Calculated properties

- Li3CeBi2 in P-3m1, no. 164: WC largest spin moment on one atom 0.951 μB
- HoCo3B2 in P6/mmm, +3% uniaxial strain along [11-20], other dimensions held: PBEsol largest spin moment on one atom 3.756 μB, uniaxial stress, positive in tension 10.62 GPa [measured: unstrained HoCo3B2 (phase not stated): ordered moment = 5.08 μB (for Ho, 4.5 K, neutron diffraction)]
- tetragonal Fr$_{2}$MnI$_{2}$Cl$_{4}$ in No. 139, (001)-plane biaxial strain: +1%, cell clamped out of plane: TASK largest spin moment on one atom 3.646 μB
- tetragonal SrMoF$_{6}$ (strontium molybdenum fluoride) in No. 87: HSE06 largest spin moment on one atom 1.740 μB
- tetragonal Cs$_{2}$MoF$_{5}$ (cesium molybdenum fluoride) in No. 123: vdW-DF2 (remark: not the ground state) largest spin moment on one atom 2.509 μB
- monoclinic copper trifluoride (CuF$_{3}$) in No. 12: HSE06+D3(BJ) largest spin moment on one atom 1.285 μB
- cubic LiYNiSi (lithium yttrium nickel silicide) in No. 216, lattice fixed to that of LiYPdSi: r2SCAN largest spin moment on one atom 0.000 μB
- ZnMn3Te4 in R3m: r2SCAN+rVV10 (remark: not the ground state) largest spin moment on one atom 4.472 μB